First-principles data

PET-MAD-S 1.6 (machine-learned potential) predicts that In4Al2AsSb5 in P3m1 has a formation energy from the elements of -0.3 eV per atom.
HSE06 predicts that La2P in Pnnm has a density of states N(E) averaged over approximately EF ± 0.2 eV of 0.977 states/eV per atom, a G_VRH of 19.41 GPa, an E_VRH of 49.88 GPa, a ν (Hill average) of 0.285, a longitudinal sound velocity vl (polycrystalline) of 3.549 km s⁻¹ and a vt (polycrystal) of 1.947 km s⁻¹.
LDA gives Pb2TeI2 in R-3m a lowest zone-center optical phonon frequency (negative if imaginary) of 42.24 cm⁻¹.
r2SCAN predicts that Sc3AsS2 in Immm has a V/N of 19 Å³ per atom.
MS2 gives Be5Se2Te3 in I-4m2 a CBM effective mass of 0.41 mₑ.
mBEEF gives RhPtAl2 in I4/mmm a formation energy from the elements of -1.2 eV per atom.
PET-OMat-S (machine-learned potential) gives TiAu3 in P4/mmm a lowest zone-center optical phonon frequency (negative if imaginary) of 60.31 cm⁻¹.
HISS predicts that L12 TiPd3 (under biaxial strain of +1.5% in the (111) plane, other dimensions fixed) has an average electron speed at the Fermi level of 3.174 10⁵ m/s, an elastic strain energy of 9.441 meV atom⁻¹ and a direction-averaged in-plane stress σip (positive for tension) of 6.585 GPa.